Simulation summary

| Formula | Space group | Method | Result |
|---|---|---|---|
| Pd8In2Se | #123 | r2SCAN | Re(ε) at 633 nm -11; ε″(633 nm) 23 |
| CaPb4Te5 | #139 | r²SCAN+rVV10 shifted to the HSE06 gap | real part of the refractive index at 589 nm with the electric field perpendicular to c 7.17; index of refraction along c at a wavelength of 589 nm 6.03 |
| Mn3Au11 | #12 | r2SCAN | occupation n_3d per Mn atom 5.5; occupied Mn 3d band centre relative to E_F -3.47 eV; occupation n_5d per Au atom 9.7; occupied Au 5d band centre relative to E_F -4.62 eV |
| Y2Hf4Al3N3 | #15 | r2SCAN | density of electronic states at ε_F 0.38 per eV per atom |
| CeEr3S6 | P21/m | r2SCAN | E_VBM − E_VBM(opposite spin) 0.84 eV; conduction band edge splitting ΔE_c between spin channels 0.13 eV |
| Ti2Nb6Mo | #2 | r2SCAN | occupation n_3d per Ti atom 2.8; occupied Ti 3d band centre relative to E_F -1.18 eV; occupation n_4d per Nb atom 4.3; occupied Nb 4d band centre relative to E_F -1.72 eV; occupation n_4d per Mo atom 5.2; occupied Mo 4d band centre relative to E_F -2.05 eV |
| Co2ZnSn | #123 | r2SCAN | net magnetization 0.00 μB per atom |
| CuAuO2 | C2/m | r2SCAN | Cu–O nearest-neighbor distance 1.86 angstrom; Au–O nearest-neighbor distance 2.00 angstrom |
| CrRu3 | Imm2 | r2SCAN | d ln M/d ln V 2.62; incompressibility K 263 GPa |
| LaSc2Zn3 | #123 | r2SCAN | color coordinate L* 78; CIE 1976 a* coordinate -1; CIELAB b* -3; colour coordinate C* (CIELAB) 3 |
| ZnNi9O10 | P-1 | HSE06 | size of the largest magnetic moment inside any nickel atomic sphere 1.69 Bohr magnetons |
| TiRuGa | I4mm | r2SCAN | density of electronic states at ε_F 0.33 per eV per atom |